Computed values

crystal, symmetry, system, functional, remark, result
"amorphous Si28B6P4O75 (BPSG, 3 B : 2 P : 14 Si)", -, "reaction P-O + HCl → P-Cl + H-O of one molecule with one P-O bond, at one 1.57 Å bond of the attacked PO4 unit, selected for low transition-state energy, the leaving O bridging 1 P and 1 Si at an angle of 151°", PBE0-D3(BJ) on r²SCAN+rVV10 geometries, not checked against measurements; the glass is a bond-switching model, energy of the molecule beside the bond before it reacts (relative to the free gas and the empty glass) -0.48 eV
InAlP2, "P-4m2, no. 115", molybdenum atom occupying an aluminum lattice site (Mo_Al), HSE06, -, zero phonon line (electron capture at charge +1) 1.13 eV; relaxation energy (electron capture at charge +1) 0.10 eV; emission peak if radiative (electron capture at charge +1) 1.03 eV; emission width at 300 K (electron capture at charge +1) 0.17 eV
reaction Hf(MeCp)2(NH)* → Hf(MeCp)2* + NH* on Hf/N-terminated HfN(100), -, -, harmonic transition-state theory on rev-vdW-DF2, "this method missed its lab check on barriers; the barrier may be far too high, as the path may not begin at the reactant's lowest pose", "log10 of the backward rate constant in s⁻¹ (300 °C, per site at unit coverages) 8.5"
hydrolysis of the Ge–Si bond in the SiGe cluster model Ge(SiH3)(OH)2-SiH3 by H2O in aqueous solution, -, "2 additional explicit water molecules, pure water, direct pathway without an adduct", ωB97M-V/SMD//B3LYP-D4, "this method missed its lab check; in ωB97M-V/SMD it lies below a neighboring minimum, so is no barrier from that side", "Gibbs energy of the second transition state relative to the separated reactants (2 H transfers, 25 °C) 152.5 kJ/mol"
a free-standing (101) film of 6 cation layers cut from tetragonal (P42/nmc) ZrO2, -, "indexed on a 3.6 × 3.6 × 5.2 Å cell, with 2 H2O taken up on each face, doped with 1 Ti for Zr per 45 Å² cell, dopants in the second cation layer", one-shot HSE06 on r²SCAN+rVV10 orbitals and geometries, not checked against measurements; sensitive to the arrangement of H; the k-mesh can miss a band edge, ionisation energy (face near the dopants) 7.56 eV; ionisation energy (far face) 7.39 eV; electron affinity (face near the dopants) 2.23 eV; electron affinity (far face) 2.06 eV; computed band gap (counting any surface states) 5.33 eV
wurtzite ZnO with Li on 4.17% of the cation sites and Al on 4.17% of the cation sites, -, "stress-free, one quasi-random Zn44Li2Al2O48 cell, lowest unconstrained path found for polarization reversal in 48 formula units", r²SCAN+rVV10, not checked against measurements, switching barrier 61.3 meV per formula unit
short-circuited Ru(0001)/HfO2(111)/Ru(0001) capacitor with a polar Pca2_1 film, -, "6 cation planes thick, hcp Ru strained to fit the film, abrupt single-domain model, polarization counted from cubic fluorite, with 1/2 O added and 1/2 H added for each outermost cation at its top interface, polarized toward the top interface", r²SCAN+rVV10, not checked against measurements, out-of-plane electric field in the film (negative if it opposes the polarization) 1.6 MV/cm
the gas-phase ligand exchange MoH(O)2Br + AlH3 → MoH2(O)2 + AlH2Br, -, -, transition-state theory with Eckart tunneling on CCSD(T)//ωB97X-D3(BJ), "not checked against measurements; in ωB97M-V at 300 °C it's limited by collisions, so only an upper bound; overstated, as the saddle lies below the reactants; the pair may be trapped as a complex; its basis overbinds saddles with such heavy atoms, so the barrier is probably too low", "log10 of the rate constant in cm³ molecule⁻¹ s⁻¹ (100 °C, high-pressure limit) -9.5; log10 of the rate constant in cm³ molecule⁻¹ s⁻¹ (200 °C, high-pressure limit) -9.5; log10 of the rate constant in cm³ molecule⁻¹ s⁻¹ (300 °C, high-pressure limit) -9.4; log10 of the rate constant in cm³ molecule⁻¹ s⁻¹ (400 °C, high-pressure limit) -9.4"